Computed values

crystal & symmetry & case & functional & remark & net spin on the atom (in its Voronoi cell) [electrons] \\
\hline
monoclinic hafnium oxide & - & (F_O + In_Hf) complex, charge -1, spin 1/2, on the O site with 3 Hf at a mean 2.08 Å, about C1 symmetry, nucleus: F with 2 Hf at 2.09 to 2.18 Å, 1 In at 2.28 Å and 1 O at 2.37 Å, part of the defect, 2.28 Å from the atom with the most spin & r2SCAN on HSE06 geometries & this charge is never the stable one & 0.053 \\
Si (silicon) & - & (Pt_Si + Sb_Si) complex, charge 0, spin 1/2, about Cs symmetry, nucleus: Si with 3 Si at 2.33 to 2.35 Å and 1 Sb at 2.53 Å, 4.07 Å from the atom with the most spin & PBEsol on HSE06 geometries & - & 0.031 \\
HfSiO₄ (hafnium silicate) & I4₁/amd & Mn_Hf center, charge +2, spin 5/2, about Cs symmetry, nucleus: Si with 4 O at 1.60 to 1.64 Å, 3.51 Å from the atom with the most spin & PBEsol on HSE06 geometries & - & -0.007 \\
AlN (aluminum nitride) & - & (Be_Al + Ti_Al) complex, charge -1, spin 1/2, about Cs symmetry, nucleus: Al with 4 N at 1.88 to 1.90 Å, 2.94 Å from the atom with the most spin, mean of 2 alike & PBEsol on HSE06 geometries & - & 0.008 \\
4H-silicon carbide & - & (Be_Si + Ti_Si) complex, 4H polytype, charge -1, spin 1/2, on the hexagonal site of Si and the quasi-cubic site of Si, about C1 symmetry, nucleus: Si with 4 C at 1.86 to 1.90 Å, 1.86 Å from the atom with the most spin, the highest in isotropic coupling's size of 3 such & r2SCAN on HSE06 geometries & - & 0.003 \\
Ge (germanium) & - & (In_Ge + V_Ge) complex, at the measured lattice, charge -2, spin 1/2, about C2h symmetry, nucleus: Ge with 3 Ge at 2.46 to 2.49 Å and 1 In at 2.83 Å, 3.74 Å from the atom with the most spin, mean of 2 alike & PBEsol on HSE06 geometries & probably depends on the cell's size; sensitive to the k-mesh & 0.002 \\
alpha-quartz silica & P3₂21 & (Ge_Si + Zr_Si) complex, charge -1, spin 1/2, about C1 symmetry, nucleus: Si with 4 O at 1.59 to 1.64 Å, 3.08 Å from the atom with the most spin & r2SCAN on HSE06 geometries & a lower, rearranged state exists & 0.009 \\
hexagonal lanthanum oxide & P-3m1 & Bi_La center, charge +1, spin 1/2, about C3v symmetry, nucleus: Bi with 4 O at 2.13 to 2.14 Å, part of the defect, 2.13 Å from the atom with the most spin & r2SCAN on HSE06 geometries & this charge is never the stable one & 0.178 \\
monoclinic zirconia & P2₁/c & (La_Zr + Sc_Zr) complex, charge -1, spin 1/2, about C1 symmetry, nucleus: La with 7 O at 2.25 to 2.48 Å, part of the defect, 2.37 Å from the atom with the most spin & r2SCAN on HSE06 geometries & this charge is never the stable one & 0.024 \\
ordered Hf₀.₅Zr₀.₅O₂ & Pc & (Sr_Hf + Ta_Hf) complex, polar orthorhombic phase, Hf and Zr in alternate (001) planes, charge 0, spin 1/2, about C1 symmetry, nucleus: Sr with 8 O at 2.32 to 3.05 Å, part of the defect, 2.33 Å from the atom with the most spin & PBEsol on HSE06 geometries & this charge is never the stable one & 0.021 \\
cubic Y2O3 & Ia-3 & Al on Y's site next to N on O's site, charge 0, spin 1/2, on the Y site with 6 O at a mean 2.28 Å, about C1 symmetry, nucleus: Y with 5 O at 2.23 to 2.34 Å and 1 N at 2.46 Å, 2.46 Å from the atom with the most spin & DD-PBE0 on HSE06 geometries & - & -0.004 \\